Computed values

Formula  Case  Theory  Remark  Result
bare cubic TaN(100), distorted  surface Ta atom (bonded to 5 N, and to O of the adsorbate; 0.4 Å below the adsorbate-free surface's top heavy atom) beside intact adsorbed acetone, coverage 0.65 per nm²  PBEsol ΔSCF on r²SCAN+rVV10 geometries  its lab check passed, but had no case like this; the thin slab distorts; the surface is metastable, as it has a lower form; the slab is probably too thin, so it may be 0.4 eV off  E_B(Ta 4f7/2) − E_B(substrate Ta 4f7/2) 0.09 eV
non-crystalline HfO2 carrying 6.7 OH per nm² of surface  Ta atom (bonded to 5 N, and to O of the surface) of intact adsorbed Ta(NMe2)5, adsorbate coverage of 0.84 per nm²  HSE06 ΔSCF on r²SCAN+rVV10 geometries  not checked against measurements; one small patch, and a learned potential made the glass; a bond of the surface opens; less sure for a transition metal in a compound  core-level Ta 4f7/2 binding-energy shift relative to Ta bonded to 5 N in gaseous Ta(NMe2)5 0.09 eV
bare, unpassivated (001) surface of the C54 polymorph of TiSi2  Ta atom (in F4Ta; bonded to 4 F, and to 2 Si of the surface) of reacted TaF5 (split into F4Ta (on Si and Ti) and F (on Ti)), adsorbate coverage of 0.64 per nm²  RPBE ΔSCF on r²SCAN+rVV10 geometries  not checked against measurements; the thin slab distorts; the surface is metastable, as it has a lower form; other products may be lower; less sure for a transition metal in a compound  shift in Ta 4f7/2 core ionisation energy (binding energy plus adsorbate-free surface work function) relative to tantalum attached to 5 F in TaF5 gas -7.32 eV
non-crystalline SiO2 carrying 4.1 OH per nm² of surface  Ta atom (in C6H18N3Ta; bonded to 3 N, and to 2 O of the surface) of the adsorbed product of the step O-H* + O-Ta(NMe2)4* → (O)2Ta(NMe2)3* + HNMe2 (earlier: Ta(NMe2)5 binds at O-H and loses NMe2 as HNMe2), adsorbate coverage of 0.69 per nm²  HSE06 ΔSCF on r²SCAN+rVV10 geometries  not checked against measurements; one small patch, and a learned potential made the glass; the surface is metastable, as it has a lower form; the product may have lower forms; less sure for a transition metal in a compound  core-level Ta 4f7/2 binding-energy shift relative to Ta bonded to 5 N in gaseous Ta(NMe2)5 1.19 eV